[r2SCAN meta-GGA] Sr8Ca (I4/mmm, tetragonal): average atomic basin volume of strontium from Bader analysis = 52.4 Å^3, average atomic basin volume of calcium from Bader analysis = 78.9 Å^3
[r2SCAN meta-GGA] La12AgAl3 (P4/mmm, tetragonal): average atomic basin volume of lanthanum from Bader analysis = 29.4 Å^3, average atomic basin volume of silver from Bader analysis = 35.3 Å^3, average atomic basin volume of aluminum from Bader analysis = 36.1 Å^3
[r2SCAN meta-GGA] Zr2NiGe2 (C2/m): average atomic basin volume of zirconium from Bader analysis = 15.1 Å^3, average atomic basin volume of nickel from Bader analysis = 14.5 Å^3, average atomic basin volume of germanium from Bader analysis = 19.8 Å^3
[r2SCAN meta-GGA] RhIr2Te6 (C2/m, monoclinic): average atomic basin volume of rhodium from Bader analysis = 18.1 Å^3, average atomic basin volume of iridium from Bader analysis = 20.7 Å^3, average atomic basin volume of tellurium from Bader analysis = 26.5 Å^3
[r2SCAN meta-GGA] Y2MnAg (P4/mmm, tetragonal): average atomic basin volume of yttrium from Bader analysis = 18.0 Å^3, average atomic basin volume of manganese from Bader analysis = 28.8 Å^3, average atomic basin volume of silver from Bader analysis = 30.4 Å^3
[r2SCAN meta-GGA] Hf4TaN4 (I4/m, tetragonal): average atomic basin volume of hafnium from Bader analysis = 12.2 Å^3, average atomic basin volume of tantalum from Bader analysis = 17.9 Å^3, average atomic basin volume of nitrogen from Bader analysis = 11.5 Å^3
[r2SCAN meta-GGA] Cu2RhGe (Fmmm, orthorhombic): average atomic basin volume of copper from Bader analysis = 11.2 Å^3, average atomic basin volume of rhodium from Bader analysis = 15.6 Å^3, average atomic basin volume of germanium from Bader analysis = 13.3 Å^3
[r2SCAN meta-GGA] YRh5 (P6/mmm): average atomic basin volume of yttrium from Bader analysis = 14.8 Å^3, average atomic basin volume of rhodium from Bader analysis = 17.0 Å^3
[r2SCAN meta-GGA] Sr2GaAsN (P2_1/m, monoclinic): average atomic basin volume of strontium from Bader analysis = 19.7 Å^3, average atomic basin volume of gallium from Bader analysis = 19.3 Å^3, average atomic basin volume of arsenic from Bader analysis = 37.7 Å^3, average atomic basin volume of nitrogen from Bader analysis = 19.6 Å^3
[r2SCAN meta-GGA] MgSc3Hf2N6 (C2/m): average atomic basin volume of magnesium from Bader analysis = 4.8 Å^3, average atomic basin volume of scandium from Bader analysis = 8.7 Å^3, average atomic basin volume of hafnium from Bader analysis = 10.6 Å^3, average atomic basin volume of nitrogen from Bader analysis = 13.9 Å^3
[r2SCAN+rVV10] C2H8N8O6 (P-1, triclinic): average atomic basin volume of carbon from Bader analysis = 6.7 Å^3, average atomic basin volume of hydrogen from Bader analysis = 2.1 Å^3, average atomic basin volume of oxygen from Bader analysis = 15.0 Å^3, average atomic basin volume of nitrogen from Bader analysis = 10.6 Å^3
[r2SCAN meta-GGA] Rh3IrIn4 (P4/mmm, tetragonal): average atomic basin volume of rhodium from Bader analysis = 17.9 Å^3, average atomic basin volume of iridium from Bader analysis = 20.1 Å^3, average atomic basin volume of indium from Bader analysis = 14.6 Å^3
[r2SCAN meta-GGA] HT-TiPtGe (Pnma): average atomic basin volume of titanium from Bader analysis = 10.5 Å^3, average atomic basin volume of platinum from Bader analysis = 20.5 Å^3, average atomic basin volume of germanium from Bader analysis = 15.7 Å^3
[r2SCAN meta-GGA] LaIn2Pb (P4/mmm): average atomic basin volume of lanthanum from Bader analysis = 24.0 Å^3, average atomic basin volume of indium from Bader analysis = 28.4 Å^3, average atomic basin volume of lead from Bader analysis = 31.7 Å^3
[r2SCAN meta-GGA] Mg4ZrAg (P4/mmm, tetragonal): average atomic basin volume of magnesium from Bader analysis = 11.3 Å^3, average atomic basin volume of zirconium from Bader analysis = 41.4 Å^3, average atomic basin volume of silver from Bader analysis = 37.5 Å^3
[r2SCAN meta-GGA] Fe4Ni15Ru (P4/mmm): average atomic basin volume of iron from Bader analysis = 10.2 Å^3, average atomic basin volume of nickel from Bader analysis = 11.0 Å^3, average atomic basin volume of ruthenium from Bader analysis = 14.1 Å^3
[r2SCAN meta-GGA] Rb2CdCr2O8·2H2O (P-1, triclinic): average atomic basin volume of rubidium from Bader analysis = 25.6 Å^3, average atomic basin volume of cadmium from Bader analysis = 14.5 Å^3, average atomic basin volume of chromium from Bader analysis = 7.3 Å^3, average atomic basin volume of oxygen from Bader analysis = 17.5 Å^3, average atomic basin volume of hydrogen from Bader analysis = 1.8 Å^3
[r2SCAN meta-GGA] 6H-perovskite Ba3ZrIr2O9: average atomic basin volume of barium from Bader analysis = 21.8 Å^3, average atomic basin volume of zirconium from Bader analysis = 9.9 Å^3, average atomic basin volume of iridium from Bader analysis = 11.6 Å^3, average atomic basin volume of oxygen from Bader analysis = 12.3 Å^3
[r2SCAN+rVV10] Rb2MnU2S6 (C2/m): average atomic basin volume of rubidium from Bader analysis = 28.3 Å^3, average atomic basin volume of manganese from Bader analysis = 12.4 Å^3, average atomic basin volume of uranium from Bader analysis = 19.5 Å^3, average atomic basin volume of sulfur from Bader analysis = 31.8 Å^3
[r2SCAN meta-GGA] U2N3 (Ia-3, cubic): average atomic basin volume of uranium from Bader analysis = 17.8 Å^3, average atomic basin volume of nitrogen from Bader analysis = 13.8 Å^3
[r2SCAN+rVV10] AgAuCl2 (C2/m, monoclinic): average atomic basin volume of silver from Bader analysis = 18.7 Å^3, average atomic basin volume of gold from Bader analysis = 25.2 Å^3, average atomic basin volume of chlorine from Bader analysis = 24.0 Å^3
[r2SCAN meta-GGA] VPd5Zn4 (P4/mmm, tetragonal): average atomic basin volume of vanadium from Bader analysis = 11.1 Å^3, average atomic basin volume of palladium from Bader analysis = 17.0 Å^3, average atomic basin volume of zinc from Bader analysis = 11.2 Å^3
[r2SCAN meta-GGA] Cu2Cr3TaS8 (Pmma, orthorhombic): average atomic basin volume of copper from Bader analysis = 13.5 Å^3, average atomic basin volume of chromium from Bader analysis = 9.6 Å^3, average atomic basin volume of tantalum from Bader analysis = 12.1 Å^3, average atomic basin volume of sulfur from Bader analysis = 22.1 Å^3
[r2SCAN meta-GGA] Ca3Ga9Al2 (Immm, orthorhombic): average atomic basin volume of calcium from Bader analysis = 14.0 Å^3, average atomic basin volume of gallium from Bader analysis = 22.1 Å^3, average atomic basin volume of aluminum from Bader analysis = 15.7 Å^3